Computed values

## α-cristobalite SiO2(101) with 4.9 single silanols per nm², band of the Si-O stretch of OH bonded to Hf and Si (one mode per cell) at the reacting site after the step Hf-O-H* + ZrCl4 → Hf-O-ZrCl3* + HCl (earlier: HfCl4 binds at O-H and loses Cl as HCl, then H2O replaces the grafted group's Cl with OH, releasing HCl (three times)), 1.6 nm² cell
GGA-PBEsol results
remark: not checked against measurements; the product may have lower forms; less sure, as it couples to atoms that were held
IIR per cell (E ⊥ surface): 0.7 km/mol

## (001) face of silicon (2×1 structure, rest of the surface covered with H), band of the C-Si stretch of SiH3 bonded to C (mixed with the symmetric Si-C stretch of C bonded to four Si; one mode per cell) at the reacting site after the step Si2H6(g) → SiH3* + SiH3* (at the two atoms of one dimer (bare Si and bare C)), cell area 2.4 nm²
GGA-PBEsol results
remark: not checked against measurements; the product may have lower forms; rough, from few k-points
in-plane IR intensity per cell (x + y): 170 km/mol